## SiH3Cl* → SiH2Cl* + H* step on NiSi(111) with Ni/Si termination and a dmap precoverage of 1.9 nm⁻², 1.54 nm² cell, dmap: 1-dimethylamino-2-propoxide
harmonic transition-state theory on rev-vdW-DF2 results
remark: this method missed its lab check on clean surfaces' barriers; the layer has a lower arrangement that the search missed
base-10 logarithm of the forward reaction rate constant in s⁻¹ at 200 °C: 11.4
base-10 logarithm of the forward reaction rate constant in s⁻¹ at 300 °C: 11.6
base-10 logarithm of the forward reaction rate constant in s⁻¹ at 400 °C: 11.8
log₁₀ of the reaction probability per gas-surface collision at 300 °C, without blocking by the layer: -0.1

## the reaction CNH2* → NH2* + C* on Al/Cu-terminated η2-CuAl(001) (axes b < c < a)
harmonic transition-state theory on optB88-vdW//rev-vdW-DF2 results
remark: the same calculation in rev-vdW-DF2 missed its lab check on barriers
base-10 logarithm of the forward reaction rate constant in s⁻¹ at 200 °C: 6.7
base-10 logarithm of the forward reaction rate constant in s⁻¹ at 300 °C: 8.0
base-10 logarithm of the forward reaction rate constant in s⁻¹ at 400 °C: 8.9
log10 of the backward rate constant in site⁻¹ s⁻¹ at 300 °C and unit coverages: -1.3